Computed values

Q: What does HSE06 give for Cu2CdSiS4 (Pmn21)?
A: The birefringence at 248 nm from the HSE06 band structure is 0.144 and the HSE06 refractive index at 248 nm is 3.06.

Task: estimate the r2SCAN+DMFT at 600 K with a fixed double counting result for α-Fe6Ga5.
Answer: relative change in resistivity for a tenfold reduction in the assumed scattering rate 2 %, paramagnetic PF (DMFT, 600 K) 0.1 μW/(cm K²) and electronic contribution to the thermal conductivity of the paramagnetic phase at 600 K (DMFT) 8.4 W/m·K

Q: What does vdW-DF3-opt2 give for IrPtTe3 (R-3m)?
A: The ΔH_f is -0.3 eV per atom.

Task: estimate the G₀W₀@r2SCAN result for Sr2Ta15O32 (R-3).
Answer: quasiparticle band narrowing at the Fermi energy (G₀W₀ on top of r²SCAN) -19 %, occupied band width W_occ (G0W0 starting from r²SCAN) 0.09 eV and quasiparticle residue Z_F at the Fermi surface in G₀W₀ starting from r2SCAN 0.658

Q: What does r2SCAN give for delafossite-type CuNdO2?
A: The highest Γ-point phonon frequency without LO–TO splitting is 665 cm^-1, the dominant Raman peak position (120–400 cm⁻¹ window) is 358 cm^-1, the Raman efficiency of the most intense line between 120 and 400 cm⁻¹ is 163.7 10⁻⁹ per cm and steradian, the area of the dominant Raman band in the 120–400 cm⁻¹ window normalised to the whole-spectrum area is 82 % and the differential Raman cross-section per unit volume summed over all non-LO lines between 120 and 400 cm⁻¹ is 163.7 10⁻⁹ per cm and steradian.

Task: estimate the r2SCAN result for the (021) surface plane of OZr3 (Cmmm).
Answer: γ_surf 1.9 J/m²

Q: What does r2SCAN+U give for BiCu7O12 (Im-3)?
A: The ΔH_f is -0.6 eV per atom.

Q: What does r2SCAN give for the (101) surface of NbPdSi (Pnma)?
A: The γ_surf is 2.4 J/m².

Task: estimate the Boltzmann equation in r2SCAN, with As's mass set to 31 result for AsPSiZn (I212121) (temperature: 300, mass of: As, mass: 31.0).
Answer: wave-like tunneling fraction of the lattice thermal conductivity at room temperature from the Boltzmann transport equation in r2SCAN with the mass of one element altered 0.47 %, four-phonon contribution to the total scattering rate of heat-carrying phonons at room temperature with one element's mass modified (BTE, r2SCAN) 6.4 %, phonon MFP at 50% κ_L accumulation at room temperature from the r2SCAN BTE with the atomic mass of one element modified 504.3 nm, r2SCAN phonon thermal conductivity in the a direction at room temperature from Boltzmann transport theory with one element's mass artificially altered 22.23 W/m·K, κ_l,b (300 K, BTE, r2SCAN, mass substitution on one element) 22.20 W/m·K and lattice thermal conductivity along the c axis at room temperature (BTE, r2SCAN, one element's mass modified) 23.81 W/m·K

Q: What does r2SCAN give for Mg2Ni3P (R-3m)?
A: The density is 5.63 g/cc, the energy relative to competing phases is -42 meV/atom, the E_coh is 3.94 eV per atom and the Fermi-level density of states is 0.52 per eV per atom.

Q: What does r2SCAN give for LaAgOS (lanthanum silver oxysulfide) (P4/nmm)?
A: The compression modulus is 79 GPa.

Q: What does r2SCAN give for Ga2Mg4Nd (Cmmm) (remark: 4f moments left out)?
A: The net magnetization is 0.0 μ_B/atom.